First-principles data

At the rev-vdW-DF2 level, an ordered monolayer of the carboxylic acid C13H23F3O2 (R-COOH → RCOO* + H*, R = 12,12,12-trifluorododecyl, H* on a surface anion) on clean monoclinic ZrO<sub>2</sub>(-111) (molecules packed at 2.25 per nm², 1 to a cell) (remark: not checked against measurements) shows a reaction energy per molecule (from the uncoated surface and the gas, negative if favourable) of -3.24 eV and a reaction energy per area (from the uncoated surface and the gas, negative if favourable) of -7.3 eV/nm².
According to DFT-r2SCAN, Cu diffusion via vacancies in titanium monosilicide (Pnma) (Ti-site substitution plus Ti vacancy, b < c < a cell convention) has a Bader charge of Cu (in the lowest state) of 0.08 e, a magnetic moment of Cu (in the lowest state) of 0 μB, a relaxation volume (in the lowest state) of -3.1 Å³, a shortest Cu-Si distance (in the lowest state) of 2.43 Å and a shortest Cu-Ti distance (in the lowest state) of 3.13 Å.
According to DFT-r2SCAN, an O atom (bonded to 1 In and 3 Zn; 2.57 Å from the defect) at an O vacancy with one H 2.3 Å away (charge -1; as H on metal; the missing O was bonded to 1 In and 3 Zn; the metals nearest to the vacant site are In at 1.5 Å, Zn at 1.7 Å, Zn at 1.9 Å, Zn at 2.4 Å and Zn at 3.4 Å) in In-Zn-O in the amorphous phase (In:Zn at. ratio 1:1) (remark: such values missed their lab check; a learned potential made the glass; it may ionize in a larger cell; metals trap two of the electrons, and in HSE06 such forms are almost never as stable as charge +1) has a quadrupole coupling C_Q of ¹⁷O of -3.84 MHz and a field-gradient asymmetry η of 0.24.
At the r2SCAN ΔSCF level, a Ga atom (neighbours O at 1.85, 1.85 and 1.89 Å; H at 1.65 Å; nearest metal In at 3.33 Å; 1.65 Å from the defect) at an O vacancy with one H 3.7 Å away (charge -1; as H on metal; the missing O was bonded to 2 In and 1 Ga; the metals nearest to the vacant site are In at 2.0 Å, In at 2.0 Å, In at 3.4 Å, In at 3.4 Å and In at 3.5 Å) in In-Ga-O in the amorphous phase (In:Ga at. ratio 3:1) (remark: not checked against measurements; a learned potential made the glass; metals trap two of the electrons, and in HSE06 such forms are almost never as stable as charge +1; without the cell's charged background, about 0.2 eV higher per unit of positive charge) shows a core-level Ga 2p binding-energy shift (relative to its element's mean in the defect-free film) of -0.01 eV.
According to PBEsol on HSE06 geometries, S on P's site next to a vacancy of P in zinc-blende InP (F-43m) (charge +1, spin 1/2, about C1 symmetry, nucleus: In with 4 P at 2.55 to 2.56 Å, 4.23 Å from the atom with the most spin) (remark: this charge is never the stable one; the isotropic part lacks core polarization) has an isotropic ¹¹⁵In hyperfine coupling a of 134 MHz and an axial ¹¹⁵In hyperfine coupling b (A∥ = a + 2b) of 6.38 MHz.
At the RPBE//rev-vdW-DF2 level, adsorbed SiCH3 on the Si-terminated (10-12) surface of TaSi2 at a preadsorbed Si coverage of 11.8 atoms nm⁻² (surface cell area 1.53 nm²) (remark: the same calculation in rev-vdW-DF2 missed its lab check on clean surfaces; the surface itself rearranges) shows a formation energy (against CH4(g), SiH4(g) and H2(g)) of 0.24 eV and a change in adsorption energy from the clean surface (positive if weaker) of 0.28 eV.
According to LAK on r2SCAN geometries, an O atom (bonded to 1 Ga and 2 Zn at 1.81 to 1.94 Å) in amorphous 5:1:6 indium-gallium-zinc oxide (defect-free, melt-quenched sample 6) (remark: such values missed their lab check; a learned potential made the glass) has a quadrupole coupling C_Q of ¹⁷O of 3.63 MHz.
At the DD-r2SCAN level, a Te<sub>O</sub> center in bixbyite indium oxide (total magnetization (μB): 0 for q = +6, 1 for q = +5, metastable minimum for q = +6) (remark: it has rearranged away from the named sites; a lower state was found; one charge is never the lowest (negative U); an unsure charge correction; from an extrapolated curve; such values missed their lab check) shows a relaxation energy (charge +5, from the geometry of charge +6) of 2.23 eV.